DFT results

cubic MoSAt [F-43m] by r2SCAN+rVV10 → splitting of the top two valence bands 0.00 eV
triclinic C18H34MgN4O14 [P-1] by r2SCAN+rVV10 → cell volume per atom 8.7 Å3/atom